Simulation summary

* tetragonal Pd2 Ta1 (No. 139): LDA formation energy -0.5 eV/atom
* TiVC2 (I41/amd): r²SCAN density 5.39 g/cm³, energy above competing phases 38 meV/atom, cohesive energy 6.89 eV/atom, states at Fermi level 0.31 per eV per atom
* (011)-oriented orthorhombic P1 Tc1 surface (No. 62): r²SCAN work function 5.1 eV
* Co7Ir3 (Amm2): r²SCAN shear modulus 111 GPa, Young's modulus 283 GPa
* cubic N7 O1 Y8 (No. 225): r²SCAN bulk modulus 170 GPa
* monoclinic Ga1 Rb1 Se3 (No. 14): r²SCAN+rVV10 shear modulus 6 GPa, Young's modulus 15 GPa
* cubic Ge1 S4 Y2 (No. 227): HSE06 calculated least direct gap 1.87 eV
* monoclinic Al1 Ga2 In1 O6 (No. 15): r²SCAN shear modulus 79 GPa, Young's modulus 207 GPa
* cubic Al2 F6 Hg1 (No. 227): HSE06 calculated least direct gap 5.27 eV
* orthorhombic O3 Pd1 Sr2 (No. 25): HSE06 calculated band gap 1.8 eV
* KY2CuS4 (Cmcm): HSE06 calculated band gap 1.9 eV
* orthorhombic Al1 Cu2 Er6 (No. 71): r²SCAN density 8.68 g/cm³, energy above competing phases 9 meV/atom, states at Fermi level 0.70 per eV per atom
* triclinic As1 Ge2 Mg1 P3 Zn1 (No. 1): r²SCAN+rVV10 formation energy -0.3 eV/atom
* monoclinic Be3 Li1 Mg2 Sc1 Se10 Zn3 (No. 6), ion: Mn2+: r²SCAN+U, scaled to measurement energy of Mn²⁺'s emission from r2SCAN+U 1.76 eV
* trigonal O7 Re1 Sb1 Zn1 (No. 147): r²SCAN+rVV10 formation energy -1.7 eV/atom
* (10-11)-oriented rhombohedral Cu15 O8 surface (No. 166), slab: large: RPBE (remark: relaxed again to a volume 10% larger than its try's) adsorption energy of H2O by RPBE -0.10 eV, adsorption energy of NH3 by RPBE -0.62 eV, adsorption energy of H2O less that of NH3 by RPBE 0.52 eV